Computed values

r2SCAN run on Mg2PtGe in P63/mmc finished: ε″ (interband, 0.5 eV) = 10, ε″ (interband, 0.75 eV) = 12, ε″ (interband, 1 eV) = 25, ε″ (interband, 1.25 eV) = 18, ε″ (interband, 1.5 eV) = 19, ε″ (interband, 2 eV) = 21